Relaxed structures from a DFT study of Si on C's site near the interface of Al2O3 on 4H-SiC(0001)

They can include metastable forms and reference structures, such as a clean host or a free molecule. Learned potentials proposed many of the starting structures, and made any amorphous part.

A periodic cell (Al50C74H4O81Si76, charge +1, net moment 1 μB), relaxed in HSE06:
285
Lattice="11.0974 0 0 -0.4268 11.0892 0 0.2194 0.2714 24.2736" pbc="T T T"
C 8.17 0.778 0.124
C 4.266 4.359 0.074
C 6.53 6.646 0.138
C 10.318 3.063 0.223
C 7.308 3.724 0.21
C 3.4 7.51 0.151
C 0.425 8.188 0.205
C 8.675 8.896 0.247
C 5.582 9.605 0.173
C 0.053 0.068 0.279
C 5.169 1.486 0.317
C 2.58 10.456 0.253
C 2.204 2.313 0.356
C 1.285 5.212 0.362
C 9.461 5.958 0.434
Si 4.725 6.153 0.403
Si 6.482 0.241 0.803
Si 8.601 2.5 0.789
Si 5.603 3.241 0.814
Si 1.692 6.99 0.845
Si 6.894 8.389 0.772
Si 0.45 1.816 0.879
Si 7.728 5.426 0.878
Si 3.917 9.186 0.874
Si 0.869 9.876 0.879
Si 8.999 10.665 0.852
Si 3.479 1.051 0.973
Si 2.63 4.032 0.98
Si 9.905 7.684 0.988
Si 10.703 4.716 1.053
Si 4.703 6.244 2.6
C 6.468 0.271 2.727
C 8.594 2.506 2.73
C 5.593 3.215 2.745
C 6.958 8.479 2.71
C 3.455 1.056 2.823
C 0.471 1.767 2.776
C 2.562 3.952 2.842
C 7.757 5.458 2.784
C 1.708 6.963 2.771
C 9.865 7.699 2.846
C 3.866 9.241 2.765
C 0.914 9.905 2.777
C 9.038 10.667 2.754
C 10.722 4.721 2.888
Si 1.746 0.537 3.423
Si 9.868 1.284 3.401
Si 6.902 1.979 3.373
Si 9.022 4.205 3.443
Si 8.157 7.204 3.426
Si 2.184 8.678 3.426
Si 10.3 9.431 3.424
Si 7.354 10.176 3.384
Si 4.327 10.931 3.415
Si 3.891 2.767 3.453
Si 0.879 3.451 3.467
Si 6.189 4.797 3.509
Si 2.817 5.645 3.538
Si 0.023 6.469 3.469
Si 5.266 8.172 3.459
C 1.754 0.542 5.312
C 9.865 1.291 5.301
C 6.877 2.016 5.28
C 3.894 2.769 5.333
C 0.903 3.489 5.343
C 9.005 4.234 5.324
C 6.037 4.962 5.341
C 0.047 6.462 5.343
C 8.149 7.202 5.315
C 5.185 7.977 5.33
C 2.189 8.671 5.318
C 10.297 9.429 5.311
C 7.314 10.156 5.285
C 4.32 10.903 5.303
C 3 5.713 5.381
Si 6.456 0.291 5.926
Si 3.46 1.036 5.942
Si 8.577 2.509 5.941
Si 4.74 6.229 5.929
Si 9.862 7.706 5.944
Si 0.906 9.907 5.945
Si 9.014 10.656 5.934
Si 0.473 1.765 5.953
Si 5.603 3.235 5.96
Si 2.601 3.98 5.986
Si 10.719 4.73 5.96
Si 7.746 5.482 5.963
Si 1.741 6.963 5.987
Si 6.89 8.447 5.96
Si 3.887 9.187 5.959
C 6.446 0.291 7.807
C 3.463 1.038 7.821
C 0.481 1.77 7.831
C 8.571 2.514 7.823
C 5.611 3.259 7.83
C 10.718 4.731 7.836
C 7.741 5.484 7.827
C 4.749 6.221 7.815
C 9.865 7.705 7.817
C 6.878 8.437 7.831
C 3.885 9.177 7.84
C 0.909 9.901 7.826
C 9.008 10.656 7.814
C 2.612 3.989 7.853
C 1.754 6.95 7.855
Si 5.175 1.53 8.444
Si 10.284 2.997 8.449
Si 10.723 11.128 8.45
Si 8.141 0.785 8.452
Si 2.19 2.265 8.473
Si 7.316 3.772 8.474
Si 4.327 4.492 8.458
Si 1.328 5.22 8.482
Si 9.445 5.986 8.463
Si 6.46 6.709 8.471
Si 3.465 7.449 8.472
Si 0.471 8.179 8.474
Si 8.582 8.932 8.46
Si 5.597 9.661 8.478
Si 2.607 10.412 8.474
C 8.117 0.781 10.343
C 5.176 1.548 10.309
C 10.271 2.984 10.323
C 4.33 4.488 10.344
C 9.459 6.003 10.327
C 6.465 6.703 10.348
C 8.574 8.938 10.33
C 10.728 11.115 10.327
C 2.198 2.276 10.374
C 7.325 3.798 10.38
C 1.328 5.203 10.378
C 3.457 7.441 10.363
C 0.482 8.164 10.359
C 5.585 9.654 10.375
C 2.608 10.424 10.371
Si 0.472 1.759 10.914
Si 8.555 2.502 10.909
Si 5.625 3.265 10.93
Si 8.998 10.657 10.918
Si 6.403 0.292 10.991
Si 3.49 1.065 10.976
Si 2.627 4.002 10.96
Si 10.687 4.724 10.952
Si 7.787 5.545 11.045
Si 4.764 6.219 10.958
Si 1.752 6.92 10.979
Si 9.858 7.724 10.976
Si 6.874 8.422 11.006
Si 3.876 9.165 10.97
Si 0.906 9.882 10.967
H 0.492 1.713 12.387
H 4.736 6.193 12.447
O 10.574 4.661 12.53
O 9.076 10.741 12.547
O 6.175 0.34 12.616
O 3.638 1.159 12.648
O 8.436 2.445 12.566
O 5.617 3.197 12.598
O 2.786 4.02 12.635
O 1.836 6.874 12.638
O 9.749 7.902 12.623
O 6.908 8.289 12.601
O 3.753 9.257 12.618
O 0.887 9.684 12.607
O 7.997 5.72 12.668
Al 4.245 10.829 13.481
Al 4.031 2.918 13.565
Al 8.114 7.435 13.558
Al 9.368 4.098 13.672
Al 2.008 8.489 13.684
Al 10.168 9.44 13.697
Al 9.568 1.046 13.757
Al 6.911 2.372 13.761
Al 2.556 5.427 13.937
O 10.334 2.616 14.136
O 10.482 11.122 14.413
O 7.961 1.036 14.603
O 5.153 1.971 14.641
O 7.749 3.779 14.589
O 8.696 8.917 14.613
O 2.716 10.142 14.604
O 3.939 4.406 14.727
O 2.875 7.091 14.728
O 0.476 8.771 14.781
O 2.029 1.679 14.885
Al 1.094 11.057 14.874
O 1.271 4.554 14.958
Al 0.71 2.806 15.058
O 9.775 5.226 15.053
O 5.14 10.488 15.144
O 7.636 6.828 15.239
Al 7.961 5.147 15.718
Al 6.684 11.191 15.774
Al 0.147 5.495 15.976
Al 3.817 9.625 16.069
Al 4.745 1.379 16.242
Al 8.152 8.393 16.214
Al 4.446 4.401 16.413
Al 2.844 7.17 16.484
O 10.955 2.402 16.634
O 0.98 6.895 16.628
Al 0.38 8.624 16.604
O 0.587 10.685 16.619
O 6.231 4.387 16.755
O 4.532 8.016 16.813
O 6.403 1.385 16.893
O 2.314 8.89 16.865
O 7.369 10.024 16.888
O 3.469 11.129 17.033
O 4.053 2.782 17.125
O 9.706 8.467 17.143
O 8.886 5.072 17.311
O 3.258 5.543 17.264
Al 0.232 0.954 17.552
O 0.344 4.711 17.632
Al 6.851 2.955 17.678
Al 10.034 3.579 17.744
O 7.298 7.46 17.709
Al 1.915 10.461 17.858
O 8.528 2.63 18.077
Al 5.634 7.791 18.186
Al 8.651 6.489 18.343
O 1.837 1.122 18.374
Al 1.877 5.176 18.4
O 9.659 11.24 18.539
Al 3.279 2.125 18.563
O 0.576 9.075 18.608
Al 7.124 10.327 18.667
O 5.548 9.493 18.871
Al 9.895 9.08 18.954
O 10.618 2.636 19.238
O 2.378 3.565 19.198
O 4.611 1.196 19.448
Al 9.149 1.473 19.391
O 6.172 3.461 19.351
O 9.832 7.249 19.402
O 2.67 10.041 19.373
O 5.377 6.46 19.496
O 7.368 0.822 19.552
O 8.196 9.328 19.599
Al 4.304 10.481 19.637
O 1.687 6.437 19.676
O 8.152 5.515 19.751
Al 1.773 8.414 19.803
Al 6.493 5.116 19.919
Al 1.009 2.839 20.096
Al 5.933 2.034 20.424
O 3.397 8.145 20.53
Al 9.444 6.295 20.896
O 1.496 1.366 21.037
Al 4.413 6.89 21.007
O 10.208 9.708 20.966
O 9.605 1.165 21.203
O 0.683 4.175 21.192
Al 1.495 5.815 21.414
Al 8.521 9.21 21.391
O 4.516 10.341 21.41
Al 11.141 0.273 21.489
O 1.359 9.063 21.484
O 4.39 2.524 21.579
O 3.415 5.477 21.587
O 8.293 7.426 21.645
O 11.018 6.834 21.735
O 7.19 2.338 21.793
O 6.468 5.151 21.757
O 5.691 7.86 21.867
O 9.247 4.701 22.019
Al 3.013 9.37 21.953
O 7.26 10.358 21.968
Al 2.962 1.423 22.111
Al 8.246 0.944 22.374
Al 7.657 3.958 22.505
Al 6.923 6.793 22.49
Al -0.012 8.53 22.51
Al 5.74 9.594 22.468
Al 3.896 4.017 22.55
Al 10.84 4.209 22.73
O 2.751 10.957 23.028
O 0.386 0.315 23.142
O 3.427 8.109 23.062
O 9.351 9.127 23.127
O 2.57 2.785 23.172
O 1.23 5.252 23.225
H 5.358 1.751 23.497
H 9.738 6.28 23.619

A periodic cell (Al50C74H4O81Si76), relaxed in HSE06:
285
Lattice="11.0974 0 0 -0.4268 11.0892 0 0.2194 0.2714 24.2736" pbc="T T T"
C 8.172 0.777 0.126
C 4.275 4.36 0.081
C 6.536 6.642 0.145
C 10.322 3.064 0.226
C 7.313 3.722 0.216
C 3.406 7.501 0.152
C 0.427 8.189 0.209
C 8.677 8.896 0.246
C 5.583 9.603 0.175
C 0.054 0.071 0.281
C 5.172 1.484 0.318
C 2.581 10.456 0.258
C 2.207 2.316 0.36
C 1.29 5.213 0.367
C 9.468 5.957 0.433
Si 4.725 6.159 0.43
Si 6.483 0.237 0.811
Si 8.604 2.499 0.799
Si 5.608 3.237 0.834
Si 6.895 8.382 0.78
Si 0.454 1.819 0.884
Si 7.737 5.425 0.896
Si 1.697 6.992 0.86
Si 3.915 9.18 0.879
Si 0.869 9.879 0.883
Si 9 10.664 0.855
Si 3.483 1.053 0.978
Si 2.639 4.035 0.989
Si 9.905 7.683 0.994
Si 10.711 4.718 1.063
Si 4.726 6.217 2.623
C 6.474 0.259 2.73
C 8.603 2.497 2.733
C 6.948 8.467 2.711
C 3.456 1.068 2.825
C 0.475 1.77 2.778
C 5.619 3.183 2.753
C 2.575 3.964 2.846
C 7.8 5.435 2.792
C 1.671 6.974 2.778
C 9.849 7.7 2.849
C 3.855 9.261 2.765
C 0.908 9.911 2.778
C 9.036 10.663 2.755
C 10.737 4.716 2.893
Si 1.749 0.542 3.42
Si 9.871 1.282 3.399
Si 6.902 1.972 3.368
Si 3.908 2.781 3.445
Si 9.033 4.205 3.438
Si 8.145 7.189 3.419
Si 5.232 8.162 3.437
Si 2.176 8.681 3.42
Si 10.294 9.428 3.422
Si 7.347 10.161 3.38
Si 4.323 10.936 3.41
Si 0.896 3.459 3.464
Si 6.173 4.826 3.469
Si 2.822 5.689 3.509
Si 0.013 6.476 3.466
C 1.758 0.542 5.312
C 9.87 1.285 5.302
C 6.884 2.009 5.282
C 3.901 2.772 5.332
C 0.908 3.488 5.344
C 9.012 4.228 5.327
C 6.045 4.957 5.343
C 0.044 6.461 5.346
C 8.147 7.196 5.315
C 5.181 7.977 5.324
C 2.188 8.672 5.317
C 10.297 9.426 5.312
C 7.315 10.151 5.285
C 4.321 10.903 5.303
C 2.999 5.718 5.373
Si 6.46 0.289 5.92
Si 3.466 1.04 5.935
Si 0.478 1.765 5.948
Si 8.581 2.506 5.935
Si 5.617 3.241 5.95
Si 4.747 6.219 5.909
Si 9.858 7.7 5.939
Si 6.886 8.44 5.949
Si 0.908 9.906 5.94
Si 9.014 10.652 5.929
Si 2.608 3.987 5.972
Si 10.721 4.727 5.955
Si 7.742 5.469 5.954
Si 1.743 6.959 5.979
Si 3.89 9.184 5.951
C 6.447 0.287 7.808
C 3.465 1.038 7.819
C 0.483 1.768 7.831
C 8.575 2.511 7.823
C 5.615 3.255 7.829
C 2.616 3.989 7.848
C 10.722 4.729 7.837
C 7.746 5.481 7.827
C 4.751 6.219 7.811
C 9.866 7.703 7.817
C 6.878 8.433 7.829
C 3.886 9.176 7.838
C 0.91 9.9 7.825
C 9.009 10.653 7.814
C 1.754 6.95 7.853
Si 8.142 0.783 8.448
Si 5.178 1.529 8.439
Si 10.286 2.995 8.445
Si 4.332 4.491 8.449
Si 10.724 11.127 8.445
Si 2.194 2.266 8.465
Si 7.318 3.77 8.469
Si 1.332 5.218 8.475
Si 9.446 5.983 8.459
Si 6.462 6.703 8.463
Si 3.467 7.445 8.464
Si 0.472 8.177 8.468
Si 8.582 8.928 8.455
Si 5.598 9.657 8.473
Si 2.608 10.411 8.468
C 8.118 0.778 10.342
C 5.178 1.546 10.308
C 10.272 2.983 10.323
C 4.333 4.486 10.342
C 9.462 6.001 10.327
C 6.468 6.699 10.347
C 8.575 8.935 10.329
C 10.728 11.113 10.325
C 2.199 2.275 10.372
C 7.327 3.795 10.38
C 1.331 5.202 10.377
C 3.458 7.439 10.36
C 0.484 8.162 10.359
C 5.586 9.65 10.375
C 2.609 10.423 10.37
Si 0.474 1.758 10.909
Si 8.556 2.499 10.904
Si 5.626 3.263 10.925
Si 10.691 4.722 10.948
Si 8.998 10.655 10.914
Si 6.403 0.289 10.988
Si 3.491 1.064 10.972
Si 2.63 4 10.954
Si 7.791 5.541 11.041
Si 4.766 6.216 10.952
Si 1.754 6.918 10.975
Si 9.859 7.722 10.972
Si 6.875 8.417 11.003
Si 3.877 9.162 10.965
Si 0.906 9.881 10.962
H 0.493 1.71 12.384
H 4.736 6.191 12.443
O 10.581 4.659 12.529
O 9.075 10.739 12.546
O 6.175 0.339 12.616
O 3.638 1.159 12.647
O 8.437 2.441 12.565
O 5.619 3.195 12.597
O 2.788 4.02 12.634
O 1.838 6.873 12.637
O 9.749 7.901 12.623
O 6.91 8.281 12.6
O 3.75 9.255 12.617
O 0.886 9.686 12.606
O 8.007 5.709 12.669
Al 4.243 10.829 13.478
Al 4.032 2.919 13.56
Al 8.118 7.432 13.557
Al 9.362 4.106 13.663
Al 2.01 8.493 13.679
Al 10.164 9.443 13.693
Al 9.563 1.051 13.75
Al 6.91 2.371 13.758
Al 2.555 5.43 13.932
O 10.327 2.621 14.137
O 10.475 11.125 14.412
O 7.958 1.036 14.603
O 5.147 1.97 14.642
O 7.746 3.779 14.588
O 8.697 8.914 14.614
O 2.716 10.145 14.602
O 3.938 4.407 14.729
O 2.875 7.093 14.729
O 0.476 8.781 14.78
O 2.02 1.677 14.886
Al 1.088 11.052 14.872
O 1.269 4.555 14.958
O 9.773 5.229 15.05
Al 0.705 2.806 15.057
O 5.141 10.481 15.14
O 7.634 6.827 15.238
Al 7.963 5.147 15.718
Al 6.679 11.193 15.775
Al 0.145 5.495 15.977
Al 3.816 9.626 16.068
Al 4.739 1.386 16.245
Al 8.148 8.394 16.216
Al 4.441 4.402 16.415
Al 2.839 7.172 16.485
O 10.952 2.407 16.635
O 0.974 6.9 16.622
Al 0.374 8.629 16.606
O 0.581 10.686 16.619
O 6.226 4.386 16.758
O 4.528 8.015 16.819
O 6.398 1.389 16.893
O 2.311 8.893 16.86
O 7.364 10.025 16.887
O 3.466 11.131 17.026
O 4.047 2.785 17.13
O 9.701 8.469 17.146
O 8.889 5.077 17.309
O 3.251 5.544 17.265
Al 0.228 0.958 17.554
O 0.345 4.715 17.633
Al 6.845 2.956 17.688
Al 10.032 3.583 17.749
O 7.29 7.459 17.707
Al 1.914 10.464 17.854
O 8.525 2.638 18.081
Al 5.628 7.791 18.197
Al 8.645 6.491 18.347
O 1.836 1.122 18.368
Al 1.876 5.177 18.41
O 9.652 11.248 18.534
Al 3.275 2.125 18.572
O 0.575 9.073 18.605
Al 7.122 10.329 18.669
O 5.544 9.496 18.871
Al 9.895 9.079 18.968
O 10.618 2.64 19.238
O 2.372 3.565 19.203
O 4.609 1.195 19.449
Al 9.145 1.476 19.394
O 6.163 3.465 19.356
O 9.83 7.246 19.403
O 2.668 10.044 19.367
O 7.366 0.825 19.545
O 5.37 6.466 19.508
O 8.19 9.322 19.597
Al 4.301 10.478 19.648
O 8.145 5.513 19.748
O 1.687 6.439 19.68
Al 1.772 8.42 19.808
Al 6.486 5.121 19.932
Al 1.002 2.846 20.108
Al 5.922 2.042 20.436
O 3.397 8.153 20.529
Al 9.441 6.294 20.902
O 10.201 9.717 20.944
O 1.494 1.369 21.035
Al 4.408 6.901 21.033
O 9.602 1.169 21.202
O 0.677 4.183 21.196
Al 1.497 5.817 21.426
Al 8.521 9.209 21.395
O 4.515 10.342 21.416
Al 11.137 0.273 21.49
O 1.352 9.072 21.484
O 4.387 2.526 21.579
O 3.414 5.476 21.589
O 8.288 7.425 21.642
O 11.018 6.838 21.733
O 7.19 2.341 21.791
O 6.467 5.153 21.762
O 5.697 7.866 21.871
O 9.245 4.703 22.016
Al 3.007 9.374 21.969
O 7.261 10.362 21.963
Al 2.956 1.428 22.12
Al 8.247 0.946 22.383
Al 7.655 3.96 22.519
Al 6.924 6.795 22.506
Al -0.005 8.523 22.529
Al 5.743 9.598 22.479
Al 3.901 4.021 22.566
Al 10.837 4.219 22.742
O 2.743 10.96 23.028
O 0.381 0.318 23.141
O 3.416 8.094 23.053
O 9.356 9.127 23.12
O 2.569 2.792 23.172
O 1.231 5.26 23.227
H 5.362 1.746 23.498
H 9.748 6.282 23.619

A periodic cell (Al50C74H4O81Si76, charge -1, net moment 1 μB), relaxed in HSE06:
285
Lattice="11.0974 0 0 -0.4268 11.0892 0 0.2194 0.2714 24.2736" pbc="T T T"
C 8.212 0.796 0.136
C 4.313 4.31 0.085
C 6.564 6.663 0.117
C 10.365 3.089 0.219
C 7.354 3.74 0.189
C 0.552 8.19 0.217
C 5.702 9.647 0.248
C 0.085 0.077 0.291
C 5.22 1.481 0.335
C 8.743 8.903 0.27
C 2.621 10.484 0.327
C 2.241 2.324 0.371
C 1.328 5.229 0.382
C 9.516 5.982 0.42
Si 3.967 9.076 0.704
Si 6.529 0.246 0.848
Si 8.641 2.519 0.782
Si 5.651 3.231 0.817
Si 6.938 8.412 0.791
Si 0.485 1.831 0.883
Si 7.768 5.456 0.853
C 3.681 7.156 0.911
Si 0.921 9.903 0.91
Si 9.031 10.681 0.869
Si 3.527 1.063 0.998
Si 2.669 4.045 0.986
Si 1.796 6.959 0.979
Si 9.981 7.698 0.995
Si 10.743 4.739 1.065
Si 4.57 6.4 2.436
C 8.608 2.534 2.724
C 5.617 3.235 2.732
C 6.952 8.499 2.729
C 6.485 0.313 2.761
C 3.462 1.118 2.842
C 0.48 1.802 2.781
C 2.572 4.01 2.85
C 7.778 5.484 2.755
C 3.856 9.32 2.754
C 0.91 9.944 2.8
C 9.041 10.694 2.769
C 10.723 4.75 2.898
C 1.629 7.002 2.863
C 9.854 7.731 2.851
Si 6.094 4.936 3.318
Si 1.757 0.577 3.422
Si 9.872 1.317 3.395
Si 6.904 2.026 3.367
Si 3.905 2.824 3.437
Si 9.009 4.243 3.42
Si 8.142 7.232 3.405
Si 5.215 8.23 3.436
Si 2.199 8.726 3.428
Si 10.299 9.459 3.428
Si 7.347 10.197 3.386
Si 4.322 10.964 3.404
Si 0.891 3.496 3.462
Si 2.814 5.731 3.544
Si -0.009 6.506 3.499
C 6 5.032 5.243
C 1.752 0.578 5.316
C 9.862 1.323 5.302
C 6.876 2.06 5.279
C 3.889 2.813 5.327
C 0.896 3.524 5.346
C 8.992 4.266 5.315
C 8.141 7.235 5.306
C 5.172 8.016 5.324
C 2.182 8.709 5.334
C 10.29 9.458 5.32
C 7.31 10.19 5.293
C 4.316 10.947 5.31
C 2.987 5.752 5.395
C 0.022 6.491 5.371
Si 6.451 0.333 5.913
Si 3.462 1.078 5.928
Si 0.47 1.799 5.943
Si 8.57 2.545 5.926
Si 5.602 3.303 5.907
Si 7.711 5.512 5.909
Si 4.729 6.268 5.896
Si 9.843 7.734 5.943
Si 6.876 8.477 5.94
Si 3.885 9.227 5.946
Si 0.902 9.94 5.939
Si 9.008 10.687 5.927
Si 2.596 4.021 5.974
Si 10.701 4.759 5.953
Si 1.727 6.996 5.981
C 6.441 0.325 7.804
C 3.456 1.072 7.816
C 0.473 1.798 7.829
C 8.565 2.544 7.818
C 5.605 3.301 7.802
C 10.706 4.756 7.836
C 7.722 5.511 7.8
C 4.74 6.252 7.803
C 9.851 7.734 7.821
C 6.869 8.467 7.824
C 3.88 9.209 7.839
C 0.9 9.932 7.827
C 9.001 10.686 7.815
C 2.603 4.019 7.851
C 1.742 6.98 7.858
Si 8.134 0.815 8.441
Si 5.17 1.568 8.42
Si 10.275 3.023 8.438
Si 4.321 4.525 8.439
Si 9.427 6.009 8.444
Si 6.448 6.737 8.45
Si 10.716 11.157 8.442
Si 2.183 2.295 8.46
Si 7.305 3.803 8.453
Si 1.316 5.247 8.473
Si 3.458 7.478 8.456
Si 0.46 8.208 8.464
Si 8.569 8.96 8.45
Si 5.591 9.693 8.466
Si 2.601 10.441 8.46
C 8.113 0.804 10.34
C 5.169 1.575 10.294
C 10.264 3.003 10.314
C 4.323 4.511 10.338
C 9.445 6.019 10.318
C 6.454 6.728 10.334
C 8.565 8.959 10.325
C 10.721 11.138 10.325
C 2.189 2.298 10.366
C 7.315 3.818 10.373
C 1.315 5.224 10.379
C 3.449 7.467 10.354
C 0.471 8.188 10.353
C 5.581 9.683 10.373
C 2.601 10.446 10.362
Si 0.464 1.782 10.905
Si 8.552 2.524 10.896
Si 5.616 3.286 10.921
Si 2.62 4.022 10.946
Si 10.671 4.739 10.946
Si 4.756 6.244 10.944
Si 8.993 10.674 10.908
Si 6.399 0.323 10.977
Si 3.481 1.084 10.954
Si 7.77 5.567 11.03
Si 1.742 6.944 10.963
Si 9.847 7.74 10.957
Si 6.866 8.443 10.999
Si 3.873 9.19 10.956
Si 0.9 9.904 10.959
H 0.483 1.739 12.381
H 4.729 6.215 12.434
O 10.54 4.638 12.525
O 9.075 10.735 12.543
O 6.184 0.396 12.615
O 3.626 1.167 12.63
O 8.447 2.453 12.561
O 5.609 3.187 12.595
O 2.783 4.017 12.626
O 1.82 6.897 12.62
O 9.738 7.899 12.609
O 6.901 8.307 12.597
O 3.765 9.283 12.606
O 0.889 9.706 12.601
O 7.958 5.739 12.652
Al 4.027 2.882 13.545
Al 8.094 7.418 13.546
Al 4.247 10.854 13.488
Al 6.897 2.312 13.726
Al 9.355 4.027 13.665
Al 2.015 8.473 13.661
Al 10.151 9.417 13.679
Al 9.567 1.007 13.773
Al 2.556 5.372 13.945
O 10.329 2.57 14.172
O 10.458 11.078 14.439
O 7.954 1.001 14.595
O 5.11 1.881 14.624
O 7.723 3.736 14.573
O 8.691 8.884 14.609
O 2.725 10.107 14.6
O 3.933 4.341 14.724
O 2.879 7.032 14.71
O 0.476 8.757 14.743
O 2.013 1.595 14.901
Al 1.078 10.971 14.88
O 1.263 4.487 14.953
O 9.757 5.167 15.037
Al 0.713 2.732 15.09
O 5.144 10.442 15.141
O 7.64 6.792 15.23
Al 7.959 5.104 15.703
Al 6.682 11.158 15.776
Al 0.125 5.432 15.958
Al 3.818 9.555 16.059
Al 4.723 1.3 16.248
Al 8.158 8.361 16.218
Al 4.427 4.32 16.413
Al 2.827 7.104 16.471
O 0.945 6.845 16.568
Al 0.364 8.573 16.558
O 0.595 10.584 16.629
O 11 2.319 16.682
O 6.203 4.317 16.758
O 4.518 7.954 16.811
O 2.284 8.808 16.798
O 6.387 1.348 16.884
O 7.387 9.996 16.875
O 3.996 2.7 17.101
O 9.718 8.451 17.138
O 3.489 11.024 17.067
O 3.235 5.469 17.226
O 8.872 5.018 17.3
Al 0.268 0.846 17.574
O 0.33 4.662 17.606
Al 6.849 2.905 17.701
O 7.289 7.413 17.692
Al 10.038 3.517 17.763
Al 1.927 10.277 17.905
O 8.534 2.575 18.073
Al 5.628 7.752 18.192
Al 8.632 6.433 18.34
O 1.871 0.929 18.427
Al 1.87 5.108 18.378
O 9.657 11.205 18.547
Al 3.235 2.047 18.558
O 0.589 9.056 18.68
Al 7.141 10.293 18.661
O 5.571 9.459 18.827
Al 9.895 9.041 18.992
O 2.327 3.485 19.154
O 10.602 2.641 19.29
O 2.86 9.623 19.285
O 4.588 1.17 19.407
Al 9.16 1.432 19.424
O 6.159 3.431 19.357
O 9.849 7.189 19.355
O 7.36 0.791 19.53
O 5.302 6.457 19.52
O 1.734 6.405 19.583
O 8.179 9.268 19.585
Al 4.334 10.47 19.566
O 8.12 5.505 19.746
Al 6.458 5.105 19.924
Al 1.708 8.334 19.942
Al 0.981 2.872 20.167
Al 5.928 1.997 20.445
Al 9.503 6.31 20.892
O 10.151 9.65 20.931
O 1.504 1.39 21.049
O 9.633 1.081 21.2
O 0.736 4.256 21.198
Al 4.432 6.832 21.168
O 2.985 7.81 21.169
O 4.458 10.382 21.308
Al 1.642 5.897 21.406
Al 8.464 9.208 21.408
O 3.457 5.306 21.521
O 1.308 9.462 21.497
Al 10.785 11.269 21.484
O 4.422 2.463 21.591
O 0.065 6.984 21.622
O 6.514 5.142 21.742
O 8.356 7.415 21.654
O 5.785 7.943 21.673
O 7.245 2.337 21.766
O 9.324 4.748 21.998
O 7.2 10.354 21.971
Al 2.954 1.446 22.141
Al 2.983 9.507 22.059
Al 8.265 0.905 22.393
Al 6.923 6.838 22.445
Al 7.719 3.969 22.487
Al 0.021 8.613 22.523
Al 5.597 9.588 22.544
Al 3.95 3.952 22.573
Al 10.914 4.277 22.75
O 9.384 9.142 23.133
O 2.731 11.07 23.104
O 0.35 0.316 23.15
O 2.566 2.823 23.176
O 1.255 5.372 23.231
O 4.016 8.901 23.267
H 5.403 1.719 23.516
H 9.797 6.32 23.607
Si 4.973 6.381 24.174
